First-principles data

r2SCAN on HSE06 geometries gives a Ca_Ga-B_Ga pair in wurtzite GaN (charge 0, spin 1/2, about Cs symmetry, nucleus: N with 4 Ga at 1.94 to 1.95 Å, 2.99 Å from the atom with the most spin, mean of 2 alike) (remark: in a test radical the isotropic part was over 25% off the all-electron value) an a_iso(¹⁴N) of 5.43 MHz and a nitrogen-14 anisotropic hyperfine parameter (A∥ − a)/2 of 3.05 MHz.